DFT results

Pb1 Pd2 Sm1 [No. 225] by r²SCAN → density 11.47 g/cm3, formation energy ΔEcp relative to the most competing phases 27 meV atom⁻¹, Fermi-level density of states 0.56 per eV per atom
Ca2YAgHg2O6 [P21/m] by r²SCAN → density 6.30 g/cm3, formation energy ΔEcp relative to the most competing phases 16 meV atom⁻¹, E_coh 4.52 eV/atom
CuGaSi2P4 [I-42m] by r²SCAN → density 3.54 g/cm3, formation energy ΔEcp relative to the most competing phases 32 meV atom⁻¹, E_coh 4.03 eV/atom
Ru3Zn2 [P-3m1] by r²SCAN → density 10.55 g/cm3, E_coh 4.38 eV/atom, Fermi-level density of states 0.605 per eV per atom
Ag1 K1 S1 Te2 Zr1 [No. 11] by r²SCAN+rVV10 → density 5.27 g/cm3, formation energy ΔEcp relative to the most competing phases -22 meV atom⁻¹, E_coh 4.15 eV/atom
As1 Ge2 Ir3 Rb2 [No. 63] by r²SCAN → density 8.38 g/cm3, formation energy ΔEcp relative to the most competing phases 52 meV atom⁻¹, E_coh 4.56 eV/atom, Fermi-level density of states 0.17 per eV per atom
Cu1 Hf2 Pb1 [No. 129] by r²SCAN+rVV10 → density 12.43 g/cm3, formation energy ΔEcp relative to the most competing phases 165 meV atom⁻¹, E_coh 5.18 eV/atom, Fermi-level density of states 0.82 per eV per atom
Al1 Be2 Cu1 Hg1 Te5 [No. 21] by r²SCAN → density 5.87 g/cm3, formation energy ΔEcp relative to the most competing phases 35 meV atom⁻¹, E_coh 3.05 eV/atom
Co1 Ge2 Sm1 [No. 63] by r²SCAN → density 8.18 g/cm3, formation energy ΔEcp relative to the most competing phases -12 meV atom⁻¹, Fermi-level density of states 0.44 per eV per atom
Pb2Lu2Bi4O11 [Cm] by r²SCAN+U → density 9.37 g/cm3, formation energy ΔEcp relative to the most competing phases 71 meV atom⁻¹
Ge16 O47 Se1 Ti8 [No. 1] by HSE06 → density 4.19 g/cm3
As3 Au3 Ca1 K2 [No. 194] by r²SCAN → density 6.64 g/cm3, formation energy ΔEcp relative to the most competing phases 37 meV atom⁻¹, E_coh 3.16 eV/atom, Fermi-level density of states 0.30 per eV per atom